Computed values

When the point defect N_{O} in polar orthorhombic hafnium(IV) oxide (Pca2₁, No. 29) (O sublattice position coordinated by 4 Hf atoms, mean separation 2.18 Å, total spin magnetization 0 μB (charge state +5), 1 μB (charge state +4), metastable state of the +4 defect) is calculated with DFT-r2SCAN (remark: it has rearranged away from the named sites; one charge is never the lowest (negative U); an unsure charge correction; a lower structure may be missing; this method missed its lab check), the charge-state transition level (5+/4+) referenced to the VBM is 0.05 eV and the charge-state transition level (5+/4+) under the CBM is 4.89 eV.